Computed values

According to r²SCAN, L12 Mn3Ge [Pm-3m] (-2% biaxial strain in the (001) plane) has a density of 7.455 g/cc, an average nearest-neighbor distance of 2.622 Å, a minimum distance from Ge to its nearest neighbors of 2.622 Å, a maximum first-shell Ge–neighbour separation r_max of 2.672 Å and an out-of-plane strain normal to (001) of 1.739 %.
According to GGA-PBEsol, Sc2GaAl3P6 [P31m] has an ε_∞ (isotropic average) of 9.333 and a n_avg (long-wavelength limit, mean over directions) of 3.055.